First-principles data

| Formula | Case | Theory | Remark | Transition level above valence band of 4H-SiC (+2/+1) [eV] |
|---|---|---|---|---|
| SiO2/4H-SiC(11-20) interface with one nearby Si atom replaced by C | mixed C/O coordination (1 C, 3 O), 2.0 Å inside a-SiO2 from interface 2 | HISS | one site in one model; one charge is only metastable; includes a wider rearrangement of the stack; its depth differs with its charge; the same calculation in HSE06 missed its lab check | -0.15 |